| crystal | space group | case | functional | remark | result | lab value |
|---|---|---|---|---|---|---|
| MoFe3B4 | Pm, No. 6 | - | DFT-PBEsol | - | density of states within about 0.2 eV of the Fermi level 0.668 states/eV per atom; spin polarisation near the Fermi level -52.70 %; largest spin moment on one atom 1.658 μB | - |
| HfCu4Zn | F-43m | - | MS-PBEl | - | calculated band gap 0.0 eV | - |
| In4Ga2P5As | P3m1, No. 156 | - | DFT (r2SCAN) | - | calculated smallest direct gap 0.505 eV | - |
| In2AlGa2P4As | Cm | +1.2% uniaxial strain along [100] | DFT (r2SCAN) | - | volume 23 Å³/atom | - |
| Ca5Pb4Al | P4/mmm, No. 123 | at 2 gigapascals | DFT (r2SCAN) | - | density 6.361 g/cm³; mean distance to the nearest neighbour 3.284 Å; shortest distance from Al to its first shell of neighbours 3.151 Å; longest distance from Al to its first shell of neighbours 3.151 Å; change in volume -4.636 % | - |
| Au2SnSb2 | R-3m, No. 166 | (0001)-plane biaxial strain: +3% | DFT (r2SCAN) | - | density of states within about 0.2 eV of the Fermi level 0.458 states/eV per atom; energy relative to the unstrained cell 9.459 meV/atom; mean in-plane stress, positive in tension 2.026 GPa | - |
| delafossite copper scandium oxide | R-3m, No. 166 | - | RPA@r2SCAN | - | formation energy -2.6 eV/atom | - |
| NiAs-type IrSn | - | - | DFT (r2SCAN) | - | lattice constant a 3.994 Å; lattice constant c 5.642 Å; density 13.25 g/cm³; mean distance to the nearest neighbour 2.703 Å; shortest distance from Sn to its first shell of neighbours 2.703 Å; longest distance from Sn to its first shell of neighbours 2.703 Å | a = 3.988, c = 5.567 Å (NiAs type) |
| Y2Pd4In3 | P-3m1, No. 164 | - | DFT-PBEsol | - | volume 19 Å³/atom | - |
| FeCoSi | Pnma, No. 62 | (010)-plane biaxial strain: -1.2% | hybrid DFT (HSE06) | - | magnetic moment 1.2 μB/atom | - |
| PdAuIn | Imma, No. 74 | - | DFT (r2SCAN) | - | formation energy -0.3 eV/atom | - |
| Ca2BiNbO6 | C2/m, No. 12 | -3% axial strain in the [010] direction | DFT (r2SCAN) | doubtful | electron effective mass 0.53 m_e | - |